## monoclinic Zn₆CdMgO₈ (space group Cm, No. 8)
PBEsol results
ρ: 5.522 g/cm³
mean nearest-neighbor separation: 1.982 Å
length of lattice vector a: 10.56 Å
unit-cell edge length b: 6.568 Å
unit cell dimension c: 7.751 Å
lattice angle β of the conventional cell: 132.7 °

## orthorhombic Sb₂S₂BrI (space group Pmn2₁, No. 31)
PET-OMat-S+D3(BJ) (machine-learned potential) results
Hill shear modulus: 11.57 GPa
Hill-averaged Young's modulus: 29.55 GPa
VRH Poisson's ratio: 0.277

## rhombohedral LuSbO₃ (space group R3̄, No. 148)
PBEsol results
static relative permittivity: 20.0

## rhombohedral Ni₃FeAg₂O₈ (space group R3̄m, No. 166)
PBE results
remark: doubtful
magnetization M: 0.00 Bohr magnetons per atom

## chalcostibite copper antimony disulfide (100) surface, slab thickness = 9.2 Å
PW91 results
E_vac − E_VBM: 4.60 eV
experimental value: CuSbS2 (Pnma): ionisation energy = 4.98 eV (thermally treated, after in vacuo surface cleaning, residual Na and oxide, XPS)

## monoclinic ZnSiPAs (space group Cc, No. 9)
HSE06@PBE results
calculated lowest direct band-gap energy E_dir: 1.830 eV

## Al2PAs (space group P3m1), neutral Al vacancy (next to 3 As and 1 P), 36-atom cell
PBE results
calculated largest Eg near the Fermi energy: 1.384 eV
calculated energy gap between occupied and unoccupied states: 0.000 eV

## trigonal Si₃GeSn₂ (space group P3m1, No. 156)
r2SCAN results
remark: doubtful
density of electronic states g(E) within roughly 0.4 eV on either side of the Fermi level: 0.195 states/eV per atom

## YGaPb (space group P-62m), (10-10) surface, 6.6 Å film
LDA results
work function: 3.45 eV

## InAlS3 (space group R3c), (11-20) surface, 12.6 Å film
PBEsol results
surface formation energy: 0.64 J/m²

## zinc-blende aluminium phosphide (110) surface (space group F4̄3m, No. 216), slab thickness = 7.7 Å
PBEsol results
surface formation energy: 0.99 J/m²

## tetragonal ordered Sn₀.₅Si₀.₅O₂ (100) surface (space group P4̄2₁m, No. 113), slab thickness = 9.1 Å
HSE06@PBE results
conduction band minimum below the vacuum level: 5.18 eV

## aluminum (111) surface, slab thickness = 18.7 Å
EAM (force field) results
surface formation energy: 0.87 J/m²
experimental value: Al (Fm-3m): mean surface energy = 0.98 J/m² (solid-vapor surface)

## monoclinic AlInScN₃ (space group Cm, No. 8)
HSE06 results
calculated VBM–CBM gap: 3.16 eV

## hexagonal WTaSe₄ (space group P6̄m2, No. 187), Nb_Ta, substituted fraction x = 1/4
optB88-vdW results
ΔE_sub: -0.14 eV

## Cu2Sb (space group P4/nmm), (001) surface, 18.4 Å film
PBE results
surface formation energy: 0.46 J/m²

## Be2Zn6S6TeSe (space group Pm), P substituting for S (site 4 of 6), 1 in 12
PBEsol results
length of lattice vector a: 6.610 Å
unit-cell edge length b: 3.705 Å
unit cell dimension c: 12.76 Å
⟨d⟩ from the doped site to its 4 NNs: 2.264 Å
lattice volume change on a per-atom basis: -0.405 %

## rhombohedral magnesium metal (space group R3̄m, No. 166), v_Mg⁰ (site 2 of 2), calculated in a cell of 27 atoms
LAK results
density of electronic states g(E) within roughly 0.4 eV on either side of the Fermi level: 0.403 states/eV per atom

## trigonal NbTaN (space group P3m1, No. 156)
MACE-MPA-0 (machine-learned potential) results
lowest ω_opt(Γ) (< 0 if imaginary): 111.5 cm^-1

## orthorhombic zirconium oxide (100) surface (space group Pca2₁, No. 29), slab thickness = 5.3 Å
HSE06@PBE results
remark: doubtful: the cells may differ in a second way, such as a distortion that only some of them made, so their differences needn't come from the stated change
conduction band minimum below the vacuum level: 2.88 eV
experimental value: ZrO2 (phase not stated): electron affinity = 2.4 eV

## tetragonal diiron arsenide (space group P4/nmm, No. 129)
r2SCAN+rVV10 results
density of electronic states g(E) within roughly 0.4 eV on either side of the Fermi level: 0.580 states/eV per atom
spin polarization near the Fermi level: -36.01 %
maximum local spin moment: 2.932 Bohr magnetons
experimental value: ordered moment = 1.28 μB (Cu2Sb type, for Fe, site M(I))

## monoclinic GaIn₅Se₄S₂ (space group Cm, No. 8), free-standing 2D crystal, layer count 1
rev-vdW-DF2 results
remark: doubtful
conduction band minimum below the vacuum level: 4.74 eV

## ZnAs (space group Pbca), (001) surface, 3.8 Å film
PBE results
mean nearest-neighbor separation: 2.387 Å
distance between the top and bottom atomic planes of the slab: 1.973 Å
shortest interatomic distance: 2.387 Å

## monoclinic MoTa₆ (001) surface (space group C2/m, No. 12), slab thickness = 14.5 Å
RPBE results
remark: doubtful: it includes the strain energy of another functional's geometry
surface formation energy: 2.77 J/m²